Compound & System & Functional & Remark & Result \\
\hline
heavily sulfur-doped GaP (F-43m, 1.5×10²¹ dopant atoms/cm³ on 6.25% of the phosphorus sites) & without spin-orbit coupling, periodic arrangement of neutral dopant atoms, undoped bulk r2SCAN cell dimensions & TASK on r²SCAN geometries & not checked against measurements & Fermi level position above the conduction band edge of the undoped host in the rigid-band approximation (RBA) at the same electron count 0.314 eV; DOS at the Fermi level in the rigid-band approximation (undoped host, same electron density) 9.7e+21 per eV per cm³ \\
F-43m CdTe containing 2.3×10²⁰ cm⁻³ of I_Te defects (1.56% of Te sites) & neutral dopants in a periodic supercell, lattice constants fixed at the undoped r2SCAN+rVV10 values, without SOC & r²SCAN & not checked against measurements & Fermi level position above the CBM 0.769 eV \\
MgZnO2 (Pmc21) with Al on 12.5% of the Zn sites (2.6×10²¹ cm⁻³) & ordered alloy, periodic array of neutral dopants, at the undoped r2SCAN lattice, no spin-orbit coupling & r²SCAN & not checked against measurements & Fermi level relative to the conduction band minimum of the undoped host at the same electron concentration with a jellium background 1.576 eV \\
wurtzite CdSe (P63mc) with I on 1.39% of the Se sites (2.4×10²⁰ cm⁻³) & periodic array of neutral dopants, at the undoped r2SCAN+rVV10 lattice, no spin-orbit coupling & TASK on r²SCAN geometries & not checked against measurements & Fermi level relative to the conduction band minimum of the undoped host at the same electron concentration with a jellium background 0.687 eV \\
rutile GeO$_2$ (P42/mnm) with Cl/(Cl+O) = 2.08% (1.5×10²¹ cm⁻³) & without spin-orbit coupling, periodic arrangement of neutral dopant atoms, undoped bulk r2SCAN cell dimensions & HSE06 on r²SCAN geometries & not checked against measurements & Fermi level position above the conduction band edge of the undoped host in the rigid-band approximation (RBA) at the same electron count 1.302 eV; DOS at the Fermi level in the rigid-band approximation (undoped host, same electron density) 2.2e+21 per eV per cm³ \\
F-43m BAs containing 5.7×10²⁰ cm⁻³ of Se_As defects (1.56% of As sites) & without spin-orbit coupling, periodic arrangement of neutral dopant atoms, undoped bulk r2SCAN cell dimensions & r²SCAN & not checked against measurements & Fermi level position above the CBM 0.178 eV \\
F-43m CdTe containing 4.5×10²⁰ cm⁻³ of Al_Cd defects (3.12% of Cd sites) & neutral dopants in a periodic supercell, lattice constants fixed at the undoped r2SCAN+rVV10 values, without SOC & LAK on r²SCAN geometries & not checked against measurements; the sampled k-points may miss some valleys & Fermi level position above the CBM 0.949 eV \\
MgZnO2 (Pmc21) with Nb on 6.25% of the Mg sites (1.3×10²¹ cm⁻³) & ordered alloy, periodic array of neutral dopants, at the undoped r2SCAN lattice, no spin-orbit coupling & r²SCAN & not checked against measurements & Fermi level position above the CBM 1.078 eV \\
InGaZnO4 (R3m) with Ta on 11.1% of the Ga sites (1.4×10²¹ cm⁻³) & crystal with Ga and Zn in separate layers, periodic array of neutral dopants, at the undoped r2SCAN lattice, site symmetry m, no spin-orbit coupling & LAK on r²SCAN geometries & not checked against measurements; another form is close in energy, and other methods may prefer it & Fermi level position above the CBM 1.770 eV \\
In$_2$O$_3$ (Ia-3) doped with lead to 4.8×10²⁰ cm⁻³ (1.56% of the indium sites) & periodically repeated neutral dopants, site with 6 O neighbors and point symmetry 2, r2SCAN lattice constants of the pristine host, no SOC & LAK on r²SCAN geometries & not checked against measurements; another form is close in energy, and other methods may prefer it & Fermi level position above the conduction band edge of the undoped host in the rigid-band approximation (RBA) at the same electron count 0.813 eV; DOS at the Fermi level in the rigid-band approximation (undoped host, same electron density) 1.1e+21 per eV per cm³ \\
monoclinic β-Ga$_2$O$_3$ (C2/m) with 1.67% of the Ga atoms replaced by Nb (6.3×10²⁰ cm⁻³) & neutral dopant in a periodic supercell, site coordinated by 6 O, undoped r2SCAN lattice parameters, C$_s$ site symmetry, without SOC & LAK on r²SCAN geometries & not checked against measurements; dopant states pin the Fermi level, so the carrier count is an estimate & Fermi level position above the conduction band edge of the undoped host in the rigid-band approximation (RBA) at the same electron count 0.692 eV; DOS at the Fermi level in the rigid-band approximation (undoped host, same electron density) 1.2e+21 per eV per cm³ \\
MgZnO2 (Pmc21) with Mo on 3.12% of the Zn sites (6.6×10²⁰ cm⁻³) & ordered alloy, periodic array of neutral dopants, at the undoped r2SCAN lattice, site symmetry 1, no spin-orbit coupling & r²SCAN & not checked against measurements; another form is close in energy, and other methods may prefer it & Fermi level relative to the conduction band minimum of the undoped host at the same electron concentration with a jellium background 0.754 eV \\